First-principles data

Calculations on the (100) surface of Mg4Te3S (Pmn21) (ending in Mg over 2 Te, from the bulk band edges) with r2SCAN+rVV10 yield an electron affinity χ of 3.22 eV.
With DFT-r2SCAN, we obtain for the (100) surface plane of orthorhombic In₄Rh₂Y₅ (No. 55) (Y termination above In) an average surface stress (fxx + fyy)/2 (positive in tension) of 0.6 N/m.
With r2SCAN+rVV10 with HSE06 band edges, we obtain for Nb on Zr's site in ZrS2 (R-3m) (in the growth that favours it most) an E_form at the VBM (q = +1) of -0.31 eV, an E_form at the VBM (q = 0) of 0.72 eV and an E_form at the VBM (q = -1) of 2.26 eV.
With DFT-r2SCAN, we obtain for the (001) surface plane of monoclinic Au₂PdNiBa₈ (No. 10) (2 Ba termination above NiPd and, on the other side, 2 Ba termination above 2 Au) a surface energy averaged over both terminations of 0.50 J/m² and a mean tensile surface stress τ (in-plane average) of 0.4 N/m.
With r2SCAN+rVV10 with HSE06 band edges, we obtain for the point defect Vac_Sc in monoclinic ScAuSrTe₃ (No. 11) (at the defect's most favorable μ limit) a defect formation energy with EF halfway between the VBM and CBM of 1.23 eV.
With r2SCAN+rVV10, we obtain for the (31-1) surface of Sr4SeS3 (C2/m) (ending in Sr4SeS3 over Sr4SeS3) a displacement of surface strontium atoms away from the middle of the slab of -0.06 Å, a displacement of surface sulfur atoms away from the middle of the slab of -0.02 Å and a displacement of surface selenium atoms away from the middle of the slab of 0.10 Å.
Calculations on the (0001) surface plane of rhombohedral MoCoF₆ (No. 148) (3 F termination above Mo, from the bulk band edges) with r2SCAN+U yield a valence band maximum below the vacuum level of 7.77 eV.
With r2SCAN with HSE06 band edges, we obtain for the point defect Se_Sb in tetragonal Pt₄ZrHf₂Sb₄ (No. 121) (Wyck. 4c, x/a = 0, y/b = 0.5, z/c = 0) (remark: further charges may be stable) a number of unpaired electrons in the +1 charge state of 0.00 and a number of unpaired electrons in the 0 charge state of 1.